First-principles data

reaction Ru(Me-amd)2(CO)2* → Ru(Me-amd)2(CO)* + CO* on Ru(0001), Me-amd: N,N'-dimethylacetamidinate by optB88-vdW//rev-vdW-DF2 (remark: the same calculation in rev-vdW-DF2 missed its lab check) -> intrinsic activation energy of the surface step, from the adsorbed reactant 0.38 eV, ETS relative to the gas-phase reactant -3.12 eV
the reaction Rh(CH2CHCH2)(CO)2* → Rh(CH2CHCH2)(CO)* + CO* on Si-terminated MnP-type RhSi(011) (axes b < a < c) by rev-vdW-DF2 (remark: this method missed its lab check) -> intrinsic activation energy of the surface step, from the adsorbed reactant 0.50 eV, ETS relative to the gas-phase reactant -2.33 eV
elementary step HfCl3* → HfCl2* + Cl* at the Hf/N-terminated (100) surface of HfN by RPBE//rev-vdW-DF2 (remark: the program warned about an electronic state) -> intrinsic activation energy of the surface step, from the adsorbed reactant 0.38 eV
bond scission of adsorbed CH3C(O)2CHC(C)O that gives CH3C(O)2CC(C)O* and H* on molybdenum (110) by RPBE//rev-vdW-DF2 -> intrinsic activation energy of the surface step, from the adsorbed reactant 1.40 eV
elementary step CH3CC* → CH2CC* + H* at the Al/Co-terminated (110) surface of CoAl by optB88-vdW//rev-vdW-DF2 (remark: the same calculation in rev-vdW-DF2 missed its lab check) -> intrinsic activation energy of the surface step, from the adsorbed reactant 1.05 eV
dissociation of adsorbed CHNH2 into CNH2* and H* on Si-terminated C54 TiSi2(111) by r2SCAN+rVV10//rev-vdW-DF2 (remark: the same calculation in rev-vdW-DF2 missed its lab check) -> intrinsic activation energy of the surface step, from the adsorbed reactant 0.92 eV
bond scission of adsorbed CH3CH(CH3)NC(CH3)O that gives CH3C(CH3)NC(CH3)O* and H* on copper (111) by r2SCAN+rVV10//rev-vdW-DF2 (remark: the same calculation in rev-vdW-DF2 missed its lab check) -> intrinsic activation energy of the surface step, from the adsorbed reactant 1.39 eV
the reaction Al(N(CH3)2)3I* → Al(N(CH3)2)2I* + N(CH3)2* on Al-terminated Al3Ti(110) by RPBE//rev-vdW-DF2 -> intrinsic activation energy of the surface step, from the adsorbed reactant 0.42 eV
splitting of surface-bound SiIN(C(CH3)(NCH3))(CH3) into surface-bound SiN(C(CH3)(NCH3))(CH3) and one I adatom on the NiSi2(111) slab terminated by silicon by rev-vdW-DF2 (remark: this method missed its lab check) -> intrinsic activation energy of the surface step, from the adsorbed reactant 0.24 eV
loss of a C atom from CCN* to the Si-terminated NbSi2(10-12) surface, leaving CN* + C* by optB88-vdW//rev-vdW-DF2 (remark: the same calculation in rev-vdW-DF2 missed its lab check; the surface itself rearranges) -> intrinsic activation energy of the surface step, from the adsorbed reactant 1.47 eV
the reaction Ti(NH)Cl2* → TiCl2* + NH* on N/Ti-terminated TiN(100) by r2SCAN+rVV10//rev-vdW-DF2 (remark: the same calculation in rev-vdW-DF2 missed its lab check; the barrier may be too low, as DFT didn't follow the whole path) -> intrinsic activation energy of the surface step, from the adsorbed reactant 2.56 eV
splitting of adsorbed Ta(NH3)I2 into adsorbed Ta(NH2)I2 and one hydrogen adatom on the nitrogen-terminated (10-11) plane of epsilon-phase TaN by rev-vdW-DF2 (remark: this method missed its lab check; the barrier may be too low, as DFT didn't follow the whole path; the barrier may be far too high, as the path may not begin at the reactant's lowest pose) -> intrinsic activation energy of the surface step, from the adsorbed reactant 1.19 eV
bond scission of adsorbed CH2CH(CH)O that gives CH2CH(C)O* and H* on rhodium (211) by rev-vdW-DF2 (remark: this method missed its lab check) -> intrinsic activation energy of the surface step, from the adsorbed reactant 0.50 eV
B–N bond scission of BN* to B* + N* over the Al termination of RuAl(100) by rev-vdW-DF2 (remark: this method missed its lab check) -> intrinsic activation energy of the surface step, from the adsorbed reactant 2.22 eV
SiHF3* → SiF3* + H* on the Si-terminated tetragonal MoSi2(112) surface by rev-vdW-DF2 (remark: this method missed its lab check) -> intrinsic activation energy of the surface step, from the adsorbed reactant 0.67 eV, ETS relative to the gas-phase reactant 0.43 eV
the reaction C2H4* → CH2CH* + H* on Pt(111) by rev-vdW-DF2 (remark: this method missed its lab check) -> intrinsic activation energy of the surface step, from the adsorbed reactant 0.70 eV, ETS relative to the gas-phase reactant -0.79 eV
the reaction CF3C(O)2CHC(CF3)O* → hfac* + O* on Ir(211), hfac: hexafluoroacetylacetonate by r2SCAN+rVV10//rev-vdW-DF2 (remark: the same calculation in rev-vdW-DF2 missed its lab check) -> intrinsic activation energy of the surface step, from the adsorbed reactant 0.95 eV
the reaction BBB* → B2* + B* on Ni/Si-terminated NiSi(111) by RPBE//rev-vdW-DF2 (remark: the surface itself rearranges; the saddle has no imaginary mode on a rigid slab; the barrier may be too low, as DFT didn't follow the whole path) -> intrinsic activation energy of the surface step, from the adsorbed reactant 0.77 eV
elementary step SiH3Cl* + * → SiH2Cl* + H* on TaSi2(10-12) with Si termination by rev-vdW-DF2 (remark: this method missed its lab check; it probably has a faster way to split) -> intrinsic activation energy of the surface step, from the adsorbed reactant 0.04 eV, ETS relative to the gas-phase reactant -0.92 eV
the reaction Al(CH3CH(CH2)CH3)Cl2* → Al(CH3CH(CH2)CH3)Cl* + Cl* on Al/Sc-terminated Al3Sc(111) by r2SCAN+rVV10//rev-vdW-DF2 (remark: the same calculation in rev-vdW-DF2 missed its lab check) -> intrinsic activation energy of the surface step, from the adsorbed reactant 0.11 eV, ETS relative to the gas-phase reactant -1.87 eV
reaction AlH2(Cp)* → AlH2* + (Cp)* on Al-terminated θ-CuAl2(001) by optB88-vdW//rev-vdW-DF2 (remark: the same calculation in rev-vdW-DF2 missed its lab check) -> intrinsic activation energy of the surface step, from the adsorbed reactant 0.15 eV, ETS relative to the gas-phase reactant -1.61 eV
CH3N(CH3)CHC(CH3)O* → CH3N(CH)CH3* + CH3CO* on Ni-terminated δ-Ni2Si(100) (b < a < c) by optB88-vdW//rev-vdW-DF2 (remark: the same calculation in rev-vdW-DF2 missed its lab check) -> intrinsic activation energy of the surface step, from the adsorbed reactant 1.35 eV
dissociation step C2(a) → 2 C(a) on RhAl(110) with an outermost layer of Al and Rh atoms by optB88-vdW//rev-vdW-DF2 (remark: the same calculation in rev-vdW-DF2 missed its lab check; only an estimate, as no saddle converged) -> intrinsic activation energy of the surface step, from the adsorbed reactant 2.84 eV
elementary step SiBrI* + * → SiI* + Br* on Mo3Si(110) with Si termination by RPBE//rev-vdW-DF2 -> intrinsic activation energy of the surface step, from the adsorbed reactant 0.35 eV
SiH2* decomposition to SiH* + H* over Co/Si-terminated CoSi(100) with 12.8 atoms/nm² of predeposited silicon, lateral cell area: 1.17 nm² by optB88-vdW//rev-vdW-DF2 (remark: the same calculation in rev-vdW-DF2 missed its lab check on clean surfaces' barriers; the surface itself rearranges) -> intrinsic activation energy of the surface step, from the adsorbed reactant 0.89 eV, change in transition-state energy from the clean surface, with both energies relative to the gas 1.12 eV